Computed values

## reaction Ir(EtCp)(cod)* + O* → Ir(cod)* + cyclo[C(CH2CH3)(O)CHCHCHCH]* on Ir(111) precovered with 5.0 O per nm², 1.61 nm² cell, cod: 1,5-cyclooctadiene
r2SCAN+rVV10//rev-vdW-DF2 results
remark: the same calculation in rev-vdW-DF2 missed its lab check on clean surfaces' barriers; only an estimate, as no saddle converged; the clean surface's cell may differ in width; DFT didn't follow the whole path; the clean surface's value is doubtful
transition-state energy relative to that on the clean surface, both referenced to the gas phase: 1.58 eV

## a free-standing (001) film of 6 cation layers cut from monoclinic (P21/c) ZrO2, with 1 HCl taken up on each face per 27 Å² cell
one-shot HSE06 on r2SCAN+rVV10 orbitals and geometries results
remark: this method missed its lab check; sensitive to the arrangement of H; the k-mesh can miss a band edge
depth of the bulk valence band maximum below the higher of the two surface vacuum levels: 8.39 eV
IE from the bulk valence band edge (lower-E<sub>vac</sub> face): 8.35 eV

## amorphous In-Ga-Zn oxide (In:Ga:Zn = 4:2:3), O atom (bonded to 2 In and 2 Zn at 1.97 to 2.31 Å), defect-free, quenched sample 4
HSE06 on r2SCAN geometries results
remark: such values missed their lab check; a learned potential made the glass
¹⁷O quadrupole coupling constant (C_Q): 2.84 MHz

## gaseous (CF3)2C=CH2, name: hexafluoroisobutene
ωB97X-D3(BJ) results
ZPVE: 1.721 eV

## NiCl<sub>2</sub>(10-14) plus one NiCl<sub>2</sub> unit, reaction Ni(NH3)* + 2 Cl* → NiCl2(NH3)(g) at the added Ni atom (originally bonded to 4 Cl), lateral cell area of 1.44 nm²
HSE06-D3(BJ)//r2SCAN+rVV10 results
remark: not checked against measurements
energy to desorb the etch product: 1.88 eV

## a-SiO<sub>2</sub> with a surface OH coverage of 4.1 per nm², tetrakis(dimethylamido)hafnium adsorbed on a full inhibitor layer of butanoic acid (bound by nPrCOOH + OH* → C4H7O2* + H2O; 3.4 per nm²), lateral cell area: 1.45 nm²
transition-state theory on optB88-vdW//r2SCAN+rVV10 results
remark: not checked against measurements; one patch of a glass that a learned potential made; the slab has a lower form; with estimated vibrations
Arrhenius parameter E<sub>a</sub> of molecular desorption at 250 °C: 1.07 eV
150 °C rate constant for desorption as the intact molecule, as log10(k/s⁻¹): 6.4
250 °C rate constant for desorption as the intact molecule, as log10(k/s⁻¹): 8.8
350 °C rate constant for desorption as the intact molecule, as log10(k/s⁻¹): 10.5

## gaseous CH2CCHCCH, 10 Pa in 100 Pa of N2
unimolecular rate theory on PBE0-D3(BJ) results
remark: the same calculation in ωB97M-V missed its lab check on main-group rates; faster routes may be missing
log10(k<sub>max</sub> / s⁻¹) for total one-step unimolecular decomposition at 100 °C, with k<sub>max</sub> an upper bound: -29.1
log10(k<sub>max</sub> / s⁻¹) for total one-step unimolecular decomposition at 200 °C, with k<sub>max</sub> an upper bound: -19.4
log10(k<sub>max</sub> / s⁻¹) for total one-step unimolecular decomposition at 300 °C, with k<sub>max</sub> an upper bound: -13.1
log10(k<sub>max</sub> / s⁻¹) for total one-step unimolecular decomposition at 400 °C, with k<sub>max</sub> an upper bound: -8.7
temperature at which the upper bound on the total single-step unimolecular decomposition rate constant reaches 0.01 s⁻¹: 640 °C

## low-density a-InGaZnO<sub>4</sub> model with ρ = 5.53 g·cm⁻³, Zn atom (bonded to 4 O; 3.54 Å from the defect) at an O vacancy (charge 0; the missing O was bonded to 1 In, 1 Ga and 1 Zn; nearest metals Zn at 2.2 Å, In at 2.2 Å, Ga at 2.6 Å, Zn at 3.2 Å and Zn at 3.3 Å)
DFT (r2SCAN) results
remark: such values missed their lab check; a learned potential made the glass; it may ionize in a larger cell
C_Q(⁶⁷Zn): 29.3 MHz
EFG asymmetry parameter η: 0.60

## adlayer of atomic N on Ru/Si-terminated CsCl-type RuSi(110), simulation cell of 0.97 nm² in the surface plane
rev-vdW-DF2 results
remark: lies above a mixture of thinner and denser layers in rev-vdW-DF2
surface work function at 4.1 adsorbates/nm²: 5.36 eV
Δq<sub>Bader</sub> per adsorbate (mean, negative for electron gain) at 4.1 nm⁻²: -1.60 e

## elementary step CCCHCHCC* + * → CCHCHCC* + C* on Mo(111)
rev-vdW-DF2 results
remark: not checked against measurements
energy change of the surface reaction, each species adsorbed on its own: 0.62 eV

## RhAl (space group Pm-3m, No. 221), vacancy-mediated Rh self-diffusion jump, jump vector (1, 0, 0) in fractional coordinates, jump length 2.98 Å
r2SCAN + a wind-force scattering model results
remark: this method missed its lab check; the scattering model may not suit this case; its sign is often wrong in transition metals
wind effective valence times resistivity, K, with the current parallel to the atomic jump (negative sign for a wind force along the electron flow): 82 μΩ-cm

## gaseous TiCl3(NHtBu)⁻, doublet, anion of: (tert-butylamido)trichlorotitanium
ωB97X-D3(BJ) results
ZPVE: 3.848 eV

## OH/CoSi<sub>2</sub>(111) adlayer system with Si termination, simulation cell of 1.12 nm² in the surface plane
r2SCAN+rVV10//rev-vdW-DF2 results
remark: not checked against measurements; the surface itself rearranges; lies above a mixture of thinner and denser layers in rev-vdW-DF2; the thin slab's top layer has slid
average formation energy per adsorbate with respect to H<sub>2</sub>O and H<sub>2</sub> gases, 5.4 adsorbates/nm²: -1.15 eV
average formation energy per adsorbate with respect to H<sub>2</sub>O and H<sub>2</sub> gases, 8.1 adsorbates/nm²: -1.21 eV
average formation energy per adsorbate with respect to H<sub>2</sub>O and H<sub>2</sub> gases, 9.9 adsorbates/nm²: -1.14 eV

## F⁻ attack on a Ga(OH)<sub>2</sub>(H<sub>2</sub>O)-NHGa(OH)<sub>2</sub>(H<sub>2</sub>O) cluster representing GaN with Ga–N bond rupture in aqueous medium, 3 additional explicit water molecules, 1 M etchant, pathway in which the metal first binds the incoming group
r2SCAN-D4/SMD//B3LYP-D4 results
remark: this method missed its lab check; includes the metal's uptake of water; the metal may hold too few waters; forms with a further bridge, which can be much lower, were left out
Gibbs free energy of association of the separated reactants into the reactant complex at 25 °C: -5.7 kJ mol⁻¹
Gibbs free energy of the first transition state (Ga-F bond formation) relative to the separated reactants at 25 °C: 17.9 kJ mol⁻¹
ΔG of the intermediate vs. separated reactants (bond intact, new ligand other than H2O on the metal, 25 °C): -19.6 kJ mol⁻¹
Gibbs free energy change ΔG on going from the separated reactants to the second TS (Ga–N scission) at 25 °C: 30.3 kJ mol⁻¹
ΔG<sub>PC</sub> relative to isolated reactants (T = 25 °C): -29.8 kJ mol⁻¹

## Ru(0001)/a-SiO<sub>2</sub>/Ru(0001) stack with 1.1 extra O atoms per nm², mean line of the regular O atoms 3 to 5.5 Å from the metal in the amorphous SiO2 in a stack
PBEsol ΔSCF on r2SCAN geometries results
remark: one small model of the interface; the oxide's binding energies are probably too high
Fermi-level-referenced O 1s binding energy (calibrated with one measured line): 532.23 eV

## the reaction AlClI3* → AlI3* + Cl* on Al/Ir-terminated IrAl(110)
r2SCAN+rVV10//rev-vdW-DF2 results
remark: the same calculation in rev-vdW-DF2 missed its lab check; a bond is so stretched that an adsorbate may be little more than its pieces; the path may rise further; the barrier may be far too high, as the path may not begin at the reactant's lowest pose; only an estimate, as no saddle converged
activation energy (E<sub>a</sub>) relative to the adsorbed reactant state: 1.54 eV

## Si–C bond cleavage by aqueous OH⁻ in the low-k organosilicate cluster model SiF<sub>3</sub>-CH<sub>3</sub>, 6 additional explicit H₂O, etchant at 1 mol L⁻¹, alternative pathway (associative) rather than the lowest found
ωB97M-V/SMD//B3LYP-D4 results
remark: this method missed its lab check
Δ‡G at 25 °C (greatest increase from the reactants or any preceding local minimum): 145.0 kJ mol⁻¹

## Si3N4, recoiling N atom, β-Si3N4 structure, off the threefold axes, bonded to 3 Si, 182-atom cell at 0 K, kicked about 3° off the line of one of its bonds, towards that neighbour, 3° from pointing at a bonded neighbour, 90° from the c axis, on a line that passes 0.1 Å from the Si atom 1.7 Å ahead, one trajectory after a recoil of 46.9 eV
r2SCAN molecular dynamics results
PE at 293.87 fs, referenced to the perfect lattice: 18.55 eV

## t-Hf<sub>0.5</sub>Zr<sub>0.5</sub>O<sub>2</sub> (space group P42/nmc) co-doped with 12.5% Y and 6.25% Ti on cation sites plus 3.12% compensating V_O per O site, zero pressure, one Hf<sub>13</sub>Zr<sub>13</sub>Y<sub>4</sub>Ti<sub>2</sub>O<sub>62</sub> SQS
r2SCAN+rVV10 results
remark: the tetragonal cell is distorted, and is tetragonal only on average
effective coordination number of Y: 7.4
d<sub>mean</sub>(Y), bond length: 2.307 angstrom
effective coordination number of Hf: 6.8
d<sub>mean</sub>(Hf), bond length: 2.141 angstrom
effective coordination number of Zr: 6.5
d<sub>mean</sub>(Zr), bond length: 2.144 angstrom

## gaseous CrO2(OiPr)2
PBE0-D3(BJ) results
molecular dipole moment: 3.63 D
ε<sub>HOMO</sub>: -8.34 eV
calculated H-L gap: 5.29 eV
ZPE correction to the electronic energy: 536.9 kJ mol⁻¹
S⦵(298 K): 489 J/(mol K)
harmonic ν̃ of the most intense IR band: 994 cm-1

## ZrB2 (space group P6/mmm), Ru migration by the vacancy mechanism, on Zr's site, paired with a vacancy of Zr
HSE06 on r2SCAN geometries results
remark: not checked against measurements; an upper bound; a hybrid on so coarse a k-mesh is unreliable in a metal; activation energies built on it missed their lab check
migration energy in the (001) plane: 5.14 eV

## zinc-blende InAs (space group F-43m, No. 216), point defect F<sub>As</sub>, neutral, off-site F, vacancy–interstitial-like, defect concentration 1×10²⁰ cm⁻³, 300 K, RTA
r2SCAN + T-matrix and Boltzmann transport results
remark: this method missed its lab check; the host's gap nearly or wholly closes in this functional; rough, as a distortion around the defect is nearly unstable
cut-off frequency below which phonon modes account for 50% of the lattice heat conduction: 0.73 THz
phonon mean free path (MFP) at which cumulative κ reaches 50% of the total: 300 nm

## Si (space group Fd-3m, No. 227), decohesion at a (111) layer of zinc atoms substituting for silicon, Γ_Zn = 1.95 nm⁻² (1 per 4 primitive 2D cells), cell charge q = 0, cleaved between atomic planes spaced by 2.36 Å
DFT (r2SCAN) results
remark: not checked against measurements
change in the work of rigid separation from the pure host value, per zinc atom: -1.09 eV
critical cleavage stress σ<sub>c</sub> for rigid separation: 20.4 GPa
relative change in maximum cleavage stress compared with the pristine crystal: -8.2 %

## breakdown of SiF<sub>3</sub>CH<sub>3</sub> already adsorbed on tungsten (110) into CH<sub>3</sub>* and SiF<sub>3</sub>*
harmonic transition-state theory on RPBE//rev-vdW-DF2 results
remark: DFT didn't follow the whole path; the reactant is unbound in this method, so this means little
log10 of the forward rate coefficient in s⁻¹ at 200 °C: 0.4
log10 of the forward rate coefficient in s⁻¹ at 300 °C: 2.1
log10 of the forward rate coefficient in s⁻¹ at 400 °C: 3.4

## gas-phase DEA reaction WOBr + e⁻ → WO⁻ + Br
r2SCAN-D4//ωB97X-D3(BJ) results
remark: not checked against measurements
thermodynamic energy threshold E<sub>thr</sub> at 0 K: 3.19 eV

## reaction HI* + O* → OH* + I* on Si-terminated MnP-type RhSi(011) (axes b < a < c)
r2SCAN+rVV10//rev-vdW-DF2 results
remark: not checked against measurements
energy change of the surface reaction, each species adsorbed on its own: -2.52 eV

## amorphous AlOF, ligand transfer F* + Sn(acac)2 → acac* + SnF(acac), which hands acac to a top Al atom (originally bonded to 4 F and 2 O), 1.39 nm² cell
r2SCAN+rVV10 results
remark: one site of one small amorphous model; the product has a lower form; the starting site has a lower form
length of the O–Al bond formed in the reaction, in the product geometry: 1.81 angstrom

## amorphous indium gallium oxide with an atomic In:Ga ratio of 1:2, Ga atom (bonded to 4 O; 2.71 Å from the defect) at interstitial H (charge +1; as a hydroxyl; nearest metals Ga at 2.4 Å, Ga at 2.4 Å, Ga at 2.7 Å, Ga at 2.8 Å and Ga at 3.0 Å)
LAK on r2SCAN geometries results
remark: such values missed their lab check; a learned potential made the glass; includes a lasting rearrangement of the glass
gallium-71 quadrupolar coupling C_Q: -12.2 MHz

## reaction Ru(Me-amd)2(CO)2* → Ru(Me-amd)2(CO)* + CO* on Ru(0001) precovered with 10.1 H per nm², 1.59 nm² cell, Me-amd: N,N'-dimethylacetamidinate
harmonic transition-state theory on r2SCAN+rVV10//rev-vdW-DF2 results
remark: the same calculation in rev-vdW-DF2 missed its lab check on clean surfaces' barriers; the search may have missed a lower arrangement of the layer; any barrier to entering the layer is left out; may be too fast, as any rise to the separated fragments isn't counted
log10(reaction probability per collision from the gas) at 300 °C, site blocking by the layer ignored: 0.0

## monoclinic HfO2(010) between TiN(001) electrodes with 3.7 more O per nm², added C atom (bonded to 5 Ti at 2.08 to 2.13 Å; in the electrode's outer plane) at C on N's site (in the electrode's outer plane) in a stack
r2SCAN ΔSCF results
remark: atoms' shifts narrowly missed their lab check; one small model of the interface; the oxide's binding energies are probably too high
Fermi-level-referenced C 1s binding energy (calibrated with one measured line): 281.88 eV

## hydroxylated α-Al2O3(0001), with 15.3 bridging OH per nm², C atom (in C4H10AlO; bonded to 3 H and Al) of the adsorbed product of the step O-H* + AlMe2(OiPr) → O-AlMe(OiPr)* + CH4, coverage 0.73 per nm²
r2SCAN on r2SCAN+rVV10 geometries results
remark: the product may have lower forms
C Bader charge (ground state): -0.65 e
net Bader charge of the core-ionized carbon atom, core-hole charge included: -1.33 e
extra electrons in the adsorbate's Bader volumes with the core hole relative to the ground state (overestimate of charge transfer): 0.10

## the (10-13)[1-210] symmetric tilt grain boundary in AlB2-type TiB2
DFT (r2SCAN) results
remark: not checked against measurements
W<sub>sep</sub> (work of separation): 5.28 J/m2